{"compound": "reaction TiCpCl3* + H* → TiCl3* + CpH* on Si-terminated TiSi(210) (axes b < c < a)", "method": "harmonic transition-state theory on RPBE//rev-vdW-DF2", "remark": "the saddle is only one stage's, and another may be higher; a lower path, on which other bonds change too, may exist; a much lower path may exist; DFT didn't follow the whole path", "log10 k_fwd (s⁻¹ per site, unit coverages) at 200 °C": -2.4, "log10 k_fwd (s⁻¹ per site, unit coverages) at 300 °C": 0.4, "log10 k_fwd (s⁻¹ per site, unit coverages) at 400 °C": 2.3, "common logarithm of the rate constant of the back reaction in s⁻¹ per site, at 300 °C and unit coverages": 4.8}
{"compound": "TiN", "space_group": "No. 225", "system": "Pd-on-N substitution (Pd_N)", "method": "r²SCAN", "remark": "not checked against measurements", "solution energy of Pd relative to bulk Pd and N2 [eV]": 7.04}
{"compound": "MAX-phase GaMo2C", "system": "r2SCAN structure", "method": "r²SCAN + SOC", "vF (Fermi-surface average) [×10⁵ m/s]": 5.12}
{"compound": "t-HfO2 (100) slab in vacuum (P42/nmc, 8 cation layers)", "system": "indexed on a 3.6 × 3.6 × 5.2 Å cell, with 1 × (O replaced by 2 F) on each face per 37 Å² cell", "method": "r²SCAN+rVV10", "remark": "not checked against measurements; it may have no barrier to the lower form; only metastable", "d_1,2 (cation layers numbered from the higher-E_vac surface) [Å]": 1.622, "d_2,3 (cation layers numbered from the higher-E_vac surface) [Å]": 1.863, "d_3,4 (cation layers numbered from the higher-E_vac surface) [Å]": 1.748, "d_4,5 (cation layers numbered from the higher-E_vac surface) [Å]": 1.862, "d_5,6 (cation layers numbered from the higher-E_vac surface) [Å]": 1.652, "d_6,7 (cation layers numbered from the higher-E_vac surface) [Å]": 2.087}